We ran PET-OMat-S (machine-learned potential) on CdTi$_{4}$SnC$_{2}$ (cadmium titanium tin carbide) (space group #187) and found that its single-crystal elastic constant C44 is 52.00 GPa, its isotropic Poisson ratio (VRH) is 0.256, its polycrystalline longitudinal sound velocity is 5.914 km/s, its polycrystalline transverse sound velocity is 3.389 km/s and its θ$_{D}$ from the mean sound velocity is 453.0 K.